compound	symmetry	case	functional	remark	CBM depth below vacuum [eV]
BiSbSe2Te	R3m	sheet, 1 layer	DFT-HSE06	doubtful	4.67